- Au₂BrI (space group #113): LDA (remark: doubtful: it includes the strain energy of another functional's geometry) formation enthalpy -0.2 eV per atom
- Ba₃Ca (space group #123): LDA formation enthalpy 0.0 eV per atom
- CuCoP (space group #216): PBEsol formation enthalpy -0.3 eV per atom
- Ge₂C₃ (space group #12): PBEsol formation enthalpy 0.9 eV per atom
- Na3CuCl4 (space group I-42m): r²SCAN formation enthalpy -1.6 eV per atom
- 2H-AuAlO2 (space group P63/mmc): RPA@r2SCAN formation enthalpy -2.1 eV per atom
- Hf₂Ti₄CN₃ (space group #5): RPA@r2SCAN formation enthalpy -1.4 eV per atom
- KAlTe₂ (space group #140): LDA formation enthalpy -0.8 eV per atom
- CaMgBiCl (space group #166): rVV10 formation enthalpy -1.3 eV per atom
- Mg5Li (space group P-62m): PET-OMAD-S (machine-learned potential) formation enthalpy 0.0 eV per atom
- Ge₆STe₅ (space group #164): r2SCAN+rVV10+SOC formation enthalpy 0.0 eV per atom
- ZrMoS₃Te (space group #156): rVV10 formation enthalpy -0.9 eV per atom
- TlAu₂Sb (space group #6): rMS-RPBEl formation enthalpy 0.0 eV per atom
- TaRh2Cu (space group Pmmm): r²SCAN formation enthalpy -0.5 eV per atom
- Pd9In2Sn (space group P-3m1): PBEsol formation enthalpy -0.5 eV per atom
- PdInSn (space group #216): MS-B86bl formation enthalpy -0.5 eV per atom